Simulation summary

| compound | space group | system | method | remark | sum of B atomic spin populations [electrons] | sum of H atomic spin populations [electrons] | sum of N atomic spin populations [electrons] | sum of Si atomic spin populations [electrons] |
|---|---|---|---|---|---|---|---|---|
| β-silicon nitride | P6₃/m, No. 176 | B–H defect pair (B_{Si}–Hᵢ), charge state -1, total spin 1/2, approximate point group C1 | HSE06 | this charge is never the stable one | 0.00 | 0.80 | 0.20 | 0.00 |